Computed values

YScAlN3 (Imm2), (001)-plane biaxial strain: +3.6%, cell clamped out of plane by r2SCAN meta-GGA (remark: doubtful) -> conduction-band effective mass 0.36 mₑ